First-principles data

SOGGA11 gives ordered Cd₀.₆Hg₀.₄S₀.₆Te₀.₄ (space group I4̄m2, No. 119) (+2.4% uniaxial strain along [001]) a strain energy of 1.371 meV/atom and a stress along the uniaxial loading direction (positive for tension) of 0.687 GPa.